PtAu2Cu3 (C2/m), neutral O interstitial, 36-atom cell, from the pure elements; MACE-MPA-0 (machine-learned potential); E_f: 0.6 eV
Cr4Ga (I4/m), (100) surface, 9.5 Å film; SevenNet-l3i5 (machine-learned potential); specific surface energy: 3.2 J m-2